{"compound": "Co₂P", "space_group": "Pnma", "method": "r²SCAN", "DOS at E_F [per eV per atom]": 0.25}